- K2NaNb3O9 [P3m1]: PBEsol (remark: doubtful: it includes the strain energy of another functional's geometry) enthalpy of mixing ΔH_mix from the R3m end members KNbO3 and NaNbO3 1.251 meV atom⁻¹